Computed values

When substitutional vanadium on the molybdenum site in TiMoAl6 [No. 12] (1 in every 6 substituted) is calculated with r2SCAN+rVV10, the electronic DOS in a window of about ±0.4 eV centered on the Fermi energy is 0.254 states/eV per atom.

When substitutional bismuth on the germanium site (site 3 of 3) in ordered Sn0.5Si2Ge1.5C [No. 8] (1 in every 9 substituted) is calculated with PBEsol, the electronic DOS in a window of about ±0.4 eV centered on the Fermi energy is 0.109 states/eV per atom.

We ran PBE+SOC on Si4C3Ge [No. 115] and found that its electronic DOS in a window of about ±0.4 eV centered on the Fermi energy is 0.169 states/eV per atom.

When Ga substituting for Si (site 1 of 4) in Si6C5Ge [Pmm2] (1 in 24) is calculated with r²SCAN, the electronic DOS in a window of about ±0.4 eV centered on the Fermi energy is 0.052 states/eV per atom.

When HfZrW3Ti3Si8 [No. 25] is calculated with PBE, the electronic DOS in a window of about ±0.4 eV centered on the Fermi energy is 0.546 states/eV per atom.

We ran PBE+D3(BJ) on Bi2InSbTe6 [No. 8] and found that its electronic DOS in a window of about ±0.4 eV centered on the Fermi energy is 0.179 states/eV per atom.

We ran PBEsol on LaCu2 [No. 191] and found that its electronic DOS in a window of about ±0.4 eV centered on the Fermi energy is 0.649 states/eV per atom.

We ran RPBE on neutral indium on the antimony site in ordered Sb0.5As1.5In [No. 187] (24-atom supercell) and found that its electronic DOS in a window of about ±0.4 eV centered on the Fermi energy is 0.376 states/eV per atom.

We ran PBE on PbSi2Ge3 [No. 8] and found that its electronic DOS in a window of about ±0.4 eV centered on the Fermi energy is 0.098 states/eV per atom.

We ran LDA on a neutral hydrogen interstitial in MgGa3 [No. 194] (24-atom supercell) (remark: doubtful) and found that its electronic DOS in a window of about ±0.4 eV centered on the Fermi energy is 0.400 states/eV per atom.

We ran PBEsol on a neutral H interstitial in Cu2Al3 [P-3m1] (30-atom cell) and found that its electronic DOS in a window of about ±0.4 eV centered on the Fermi energy is 0.275 states/eV per atom.

When TiWAlC [No. 164] is calculated with LDA, the electronic DOS in a window of about ±0.4 eV centered on the Fermi energy is 0.370 states/eV per atom.

We ran r2SCAN+SOC on GeSiCSn [No. 6] and found that its electronic DOS in a window of about ±0.4 eV centered on the Fermi energy is 0.081 states/eV per atom.

We ran PBEsol on Hf3NbN4 [No. 221] and found that its electronic DOS in a window of about ±0.4 eV centered on the Fermi energy is 0.369 states/eV per atom.

We ran r2SCAN+D3(BJ)-ATM on body-centered cubic Mo and found that its electronic DOS in a window of about ±0.4 eV centered on the Fermi energy is 0.608 states/eV per atom.

We ran LDA on V4C3N [No. 221] and found that its electronic DOS in a window of about ±0.4 eV centered on the Fermi energy is 0.605 states/eV per atom.